LuNbO$_4$ in F$\bar{4}$3m, #216; SevenNet-0 (machine-learned potential); formation energy: -2.95 eV per atom
Sr8RuIr3 in Pm-3m; DFT-LDA (remark: doubtful: it includes the strain energy of another functional's geometry); formation energy: 0.07 eV per atom